Simulation summary

According to GGA-PBEsol, tetragonal AgAuSc [P4/mmm, no. 123] has an average volume per atom of 18 Å³ per atom.

According to r²SCAN, NiAs-type TiTe (at 3 GPa) has an a-axis lattice constant of 3.651 Å, a lattice constant c of 7.158 Å, a density of 7.051 g/cc, an average nearest-neighbour interatomic distance of 2.765 Å, a shortest Ti nearest-neighbour distance of 2.765 Å and a largest Ti–ligand distance in the first coordination shell of 2.765 Å. In experiments on TiTe (NiAs type, P63/mmc) at ambient pressure, a = 3.86, c = 6.325 Å.